1. Ag3Al5 (space group Cm, monoclinic): r2SCAN meta-GGA 4d orbital population per Ag atom (occupied states) 9.8, centroid of the occupied Ag 4d PDOS (E_F = 0) -5.69 eV, 3p orbital population per Al atom (occupied states) 2.2, centroid of the occupied Al 3p PDOS (E_F = 0) -4.29 eV